Simulation summary

ordered Ta0.6Nb0.4C(001) surface [#71] (film thickness 15.7 Å) was studied in DFT-HSE06 (remark: doubtful: it includes the strain energy of another functional's geometry), where its E_surf equals 3.68 J/m^2.
Within SevenNet-0 (machine-learned potential), ordered NbW0.8Mo0.2(101) surface [#123] (film thickness 9.4 Å) is found to have an E_surf of 3.48 J/m^2.
The (100) surface of TaPd3 [P21/m] (9.5 Å film) was studied in DFT-HSE06 (remark: doubtful: it includes the strain energy of another functional's geometry), where its E_surf equals 1.94 J/m^2.
The (010) surface of MgAg5Ga6 [C2/m] (8.8 Å film) was studied in DFT-HSE06 (remark: doubtful: it includes the strain energy of another functional's geometry), where its E_surf equals 0.69 J/m^2.
ordered NbNiGe0.5Si0.5(110) surface [#26] (film thickness 9.8 Å) was studied in MACE-MPA-0 (machine-learned potential), where its E_surf equals 2.34 J/m^2.
BiCuSrS3(010) surface [#11] (film thickness 7.9 Å) was studied in vdW-DF2 (remark: doubtful: it includes the strain energy of another functional's geometry), where its E_surf equals 0.55 J/m^2.
Ca5SrO6(010) surface [#12] (film thickness 5.1 Å) was studied in DFT-PBEsol, where its E_surf equals 1.82 J/m^2.
Bi2Ti(101) surface [#140] (film thickness 4.5 Å) was studied in DFT-PBEsol, where its E_surf equals 0.77 J/m^2.
GaNiZr4(101) surface [#124] (film thickness 6.1 Å) was studied in DFT-HSE06 (remark: doubtful: it includes the strain energy of another functional's geometry), where its E_surf equals 1.77 J/m^2.
The (001) surface of Ru2CoAl2 [I4/mmm] (14.0 Å film) was studied in HISS (remark: doubtful: it includes the strain energy of another functional's geometry), where its E_surf equals 1.31 J/m^2.
Within DFT-r2SCAN, FeAs4(001) surface [#12] (film thickness 9.3 Å) is found to have an E_surf of 1.34 J/m^2.
Within rev-vdW-DF2, Mo2W2Ta3(001) surface [#2] (film thickness 11.9 Å) (remark: doubtful: it includes the strain energy of another functional's geometry) is found to have an E_surf of 3.59 J/m^2.
Within DFT-r2SCAN, RhMnSb(110) surface [#216] (film thickness 8.5 Å) is found to have an E_surf of 1.22 J/m^2.
Ag6Au2Mn(100) surface [#12] (film thickness 11.7 Å) was studied in DFT-HSE06 (remark: doubtful: it includes the strain energy of another functional's geometry), where its E_surf equals 0.94 J/m^2.
The (100) surface of Sn5SSe4 [I4/mmm] (6.3 Å film) was studied in DFT (LDA) (remark: doubtful: it includes the strain energy of another functional's geometry), where its E_surf equals 0.61 J/m^2.
Rh2Mo(100) surface [#62] (film thickness 9.4 Å) was studied in DFT-HSE06 (remark: doubtful: it includes the strain energy of another functional's geometry), where its E_surf equals 2.88 J/m^2.
Ir2TaScCa(100) surface [#119] (film thickness 8.7 Å) was studied in MS-B86bl (remark: doubtful: it includes the strain energy of another functional's geometry), where its E_surf equals 1.53 J/m^2.
Within DFT-PBEsol, Cs2TeCl4I2(101) surface [#139] (film thickness 6.3 Å) is found to have an E_surf of 0.05 J/m^2.
The (10-10) surface of Ta2MoN3 [P-62m] (13.4 Å film) was studied in HSEsol (remark: doubtful: it includes the strain energy of another functional's geometry), where its E_surf equals 3.17 J/m^2.
AgV2O6(100) surface [#2] (film thickness 3.5 Å) was studied in SevenNet-0 (machine-learned potential), where its E_surf equals 0.24 J/m^2.
Within DFT-r2SCAN, InCuAg2S4(100) surface [#82] (film thickness 14.0 Å) is found to have an E_surf of 0.43 J/m^2.
Al3YO6(001) surface [#15] (film thickness 10.2 Å) was studied in r2SCAN+D3(BJ)-ATM, where its E_surf equals 1.73 J/m^2.
Ga4La9(101) surface [#87] (film thickness 14.0 Å) was studied in BEEF-vdW (remark: doubtful: it includes the strain energy of another functional's geometry), where its E_surf equals 0.94 J/m^2.
Within DFT-PBEsol, RhZrMg(001) surface [#62] (film thickness 12.2 Å) is found to have an E_surf of 2.01 J/m^2.